Computed values

| compound | space group | theory | formation energy from the elements [eV/atom] |
|---|---|---|---|
| Na6CaPdSc2O8 | P-1 | r2SCAN+rVV10 | -2.33 |
| Sn2O | Imma | r²SCAN | -0.56 |
| KOsCl6 | R-3 | r2SCAN+rVV10 | -1.14 |
| SnTa2O6 | Cm | HSEsol | -2.64 |
| TaMoNiBe3 | R3m | r²SCAN | -0.30 |
| Cu2Pd3O8 | Pmn21 | r2SCAN+U | -0.59 |
| CaTa2O4 | Pbcm | r²SCAN | -2.88 |
| Hg8Te | P4/m | r2SCAN+rVV10 | 0.01 |
| Tl2ZnTe2 | Ibam | r²SCAN | -0.41 |
| Li2Zr7S9 | P-31m | r²SCAN | -1.69 |
| InSi2P | P21/m | r2SCAN+rVV10 | -0.13 |
| LiScIrH6 | F-43m | r²SCAN | -0.51 |
| Os2GeP2S | Pm | HSE | -0.51 |
| NiIrO4 | Cmmm | r²SCAN | -0.97 |
| K2TlSbTe3 | P213 | GGA-PBEsol | -0.56 |
| BeZnP4 | P41 | r2SCANh | -0.35 |